First-principles data

Crystal  System  Method  Remark  E_onset (O K-edge, σ = 0.25 Mb) [eV]  Absorption-weighted mean photon energy ⟨E⟩ at the O K edge from 528 to 548 eV [eV]  Energy of the 1st of 2 peaks in the oxygen K-edge X-ray absorption spectrum [eV]  Energy position of oxygen K-edge XANES peak 2 of 2 [eV]
non-crystalline InGaZnO4  O atom (of a hydroxyl; neighbours Zn at 2.02 Å (which has 5 O), Zn at 2.08 Å (4 O), In at 2.39 Å (6 O); H at 0.979 Å; 0.98 Å from the defect) at interstitial H (charge +1; as a hydroxyl; nearest metals Zn at 2.4 Å, Zn at 2.5 Å, Zn at 2.5 Å, In at 2.7 Å and Ga at 2.9 Å), 1 eV broadening, energy scale calibrated to ZnO's measured peak  LAK with a full core hole on r2SCAN geometries  such values missed their lab check; a learned potential made the glass  533.52  539.26  535.4  537.4